According to r2SCAN+rVV10, Ru_4 on hydroxylated m-HfO₂(-111) (2.3 terminal and 2.3 bridging OH groups per nm²) (minimum-energy piled-up or vertical arrangement) has a min. d(Ru–Ru), intracluster of 2.32 angstrom, a shortest distance to a surface O atom of 2.10 angstrom, a Σq_Bader over the cluster atoms of 0.23 e, a cluster net spin magnetic moment from Hirshfeld analysis of 5.9 μB and an adhesion energy of the cluster to the support, without cluster relaxation energy (positive = attractive) of 5.17 eV.